compound; symmetry; case; theory; remark; electron work function [eV]
HfV2P; Cmcm; (100) surface, 5.0 Å film; r²SCAN+SOC; -; 3.6
Ag5 Pt1; -; (10-10) slab, ~13 Å thick ({11-20} of the parent hexagonal lattice); BLYP; -; 3.9
Cu2 Ga2 Sc1 Y1; P-3m1, no. 164; (11-20) facet, 4.2 Å thin film; HSE; -; 3.8
Ag4 Pd3; Immm, no. 71; (100) facet, 5.6 Å thin film; HSE; doubtful; 4.6
Pt3 W1; P63/mmc, no. 194; (0001) facet, 9.2 Å thin film; r²SCAN; -; 5.4
Ca1 In2 La1 Pt4; P-6m2, no. 187; (11-20) facet, 4.6 Å thin film; r²SCAN; -; 3.5
Ag8 La1 Te6; R-3, no. 148; (10-11) facet, 12.6 Å thin film; HSE; -; 5.5
NiAgSe3; C2/m; (010) surface, 11.6 Å film; r²SCAN; -; 5.3
Ta8Pt; I4/mmm; (100) surface, 19.2 Å film; HSE; -; 3.9
Mo1 Ta1 Te4; Pmn21, no. 31; isolated sheet, number of layers: 1; DFT-LDA; -; 5.1
ordered YP0.8Sb0.2; R-3m, no. 166; (11-20) facet, 6.0 Å thin film; rev-vdW-DF2; -; 4.0
O8 Rb1; C2/m, no. 12; (100) facet, 14.0 Å thin film; GGA-PBEsol; -; 4.7